First-principles data

Formula	Symmetry	Functional	Remark	Energy relative to the Pa-3 structure [meV/atom]
carbon ditelluride (CTe2)	Cmce	DFT (LDA)	doubtful: it includes the strain energy of another functional's geometry	-28.46
carbon dioxide (CO2)	Pbcn	mBEEF	doubtful: it includes the strain energy of another functional's geometry	14.55
carbon disulfide (CS2)	P-3m1	TM	doubtful: it includes the strain energy of another functional's geometry	1075
fcc gallium	-	DFT (LDA)	doubtful: it includes the strain energy of another functional's geometry	-19.02
silica (SiO2)	I4_1/amd	RPA@r2SCAN	-	-307.0